DFT results

| formula | space group | system | functional | remark | isotropic ⁷⁵As hyperfine coupling a [MHz] | axial ⁷⁵As hyperfine coupling b (A∥ = a + 2b) [MHz] |
|---|---|---|---|---|---|---|
| zinc-blende GaAs | F-43m | Co on Ga's site, charge -1, spin 3/2, about Td symmetry, nucleus: As with 4 Ga at 2.45 to 2.46 Å, 6.18 Å from the atom with the most spin, mean of 12 alike | PBEsol on HSE06 geometries | the isotropic part lacks core polarization; in a test radical the isotropic part was over 25% off the all-electron value | 9.95 | 1.70 |